Computed values

We ran optB88-vdW//r2SCAN+rVV10 on the reaction [C6H5S]* + Hf(NMe2)4 → NMe2* + [C6H5S]Hf(NMe2)3 (Hf(NMe2)4 = tetrakis(dimethylamido)hafnium) at a full inhibitor layer of benzenethiol (bound by PhSH + OH* → C6H5S* + H2O; 4.2 per nm²), less one molecule per cell, on a-HfO$_2$ with an OH site density of 6.7 sites/nm² (1.19 nm² cell) (remark: not checked against measurements; one patch of a glass that a learned potential made; the separated products may be too high) and found that its reaction energy from the separated reactants to the separated products is -0.03 eV.
We ran rev-vdW-DF2 on r2SCAN+rVV10 geometries on the reaction Si-O + H2O → Si-OH + H-O of one molecule with one Si-O bond in Al$_2$SiO$_5$ (amorphous) (at one 1.61 Å bond picked for a low product, with the attacked Si bonded to 4 O, and the leaving O to 1 Si and 1 Al at an angle of 113° to the bond) (remark: the same calculation in r2SCAN+rVV10 missed its lab check on reaction energies; a learned potential made the glass; other bonds change too; the search is unsure in glasses with a metal) and found that its E(product) − E(empty glass) − E(free molecule) is -0.83 eV.
When the reaction Si2* → 2 Si* on Si-terminated Mo3Si(110) is calculated with optB88-vdW//rev-vdW-DF2 (remark: not checked against measurements), the ΔE$_{rxn}$ (species adsorbed separately) is -0.02 eV.
When the reaction O-H* + MoCp2H2 → O-MoH2(C5H5)* + CpH (MoCp2H2 = bis(cyclopentadienyl)dihydridomolybdenum) on a-MoO$_3$ with 4.1 OH/nm² (Mo native oxide model) (1.46 nm² cell) is calculated with r2SCAN+rVV10 (remark: not checked against measurements; one patch of a glass that a learned potential made), the reaction energy from the separated reactants to the separated products is -0.51 eV and the annealed-surface reaction energy, separated reactants to separated products is -0.62 eV.
We ran optB88-vdW//r2SCAN+rVV10 on the reaction MoO2Cl2 → MoO2Cl* + Cl* at a full inhibitor layer of CF3COOH (bound by CF3COOH → C2OF3* + O* + ½ H2; 3.9 per nm²), less one molecule per cell, on bare Mo(110) (1.54 nm² cell) (remark: not checked against measurements) and found that its E(adsorbed products) − E(separated reactants) is -1.48 eV.
When the reaction SiH2(NEt2)2 → SiH(NEt2)2* + H* (SiH2(NEt2)2 = bis(diethylamino)silane) on bare Cu(111) (1.48 nm² cell) is calculated with rev-vdW-DF2//r2SCAN+rVV10 (remark: not checked against measurements), the ΔE$_{rxn}$ (separated reactants → adsorbed products, surface annealed) is -1.47 eV.
We ran r2SCAN+rVV10//rev-vdW-DF2 on loss of one H atom from adsorbed C$_2$H$_2$ to the surface, forming CHC* and H*, on Si-terminated TaSi$_2$(10$\bar{1}$2) (remark: not checked against measurements) and found that its ΔE$_{rxn}$ (species adsorbed separately) is -0.14 eV.
When the reaction Ta(N(CH3)2)4N* + H* → Ta(N(CH3)2)3N* + HN(CH3)2* on N-terminated ε-TaN(10-11) is calculated with r2SCAN+rVV10//rev-vdW-DF2 (remark: this method puts whole depositions too far uphill), the ΔE$_{rxn}$ (species adsorbed separately) is -0.84 eV.
When the reaction HfCl4 → HfCl3* + Cl* at a full inhibitor layer of butanethiol (bound by BuSH → C4H9S* + H*; 5.1 per nm²) on bare C54-TiSi2(001) (1.57 nm² cell) is calculated with optB88-vdW//r2SCAN+rVV10 (remark: not checked against measurements; other bonds change too; the inhibitors move aside, over an unknown barrier; the slab has a lower form), the E(adsorbed products) − E(separated reactants) is 1.27 eV.
When the reaction O-H* + Hf(MeCp)2Me2 → O-Hf(MeCp)2Me* + CH4 (Hf(MeCp)2Me2 = dimethylbis(methylcyclopentadienyl)hafnium) on a-WO$_3$ with 4.1 OH/nm² (W native oxide model) (1.46 nm² cell) is calculated with rev-vdW-DF2//r2SCAN+rVV10 (remark: not checked against measurements; one patch of a glass that a learned potential made), the E(adsorbed products) − E(separated reactants) is -2.73 eV, the reaction energy from the separated reactants to the separated products is -2.58 eV and the reaction energy for desorption of the gaseous product is 0.15 eV.
We ran RPBE//rev-vdW-DF2 on the splitting of adsorbed SiBrI$_2$ into adsorbed SiI$_2$ and one bromine adatom on the silicon-terminated (210) face of TiSi (axis lengths b < c < a) (remark: not checked against measurements; a bond is so stretched that an adsorbate may be little more than its pieces) and found that its ΔE$_{rxn}$ (species adsorbed separately) is -0.09 eV.
When the surface reaction SiCl$_2$F$_2$* → SiClF$_2$* + Cl* on the Si-terminated MnP-type RhSi(011) surface (axes b < a < c) is calculated with optB88-vdW//rev-vdW-DF2 (remark: not checked against measurements), the ΔE$_{rxn}$ (species adsorbed separately) is -1.26 eV.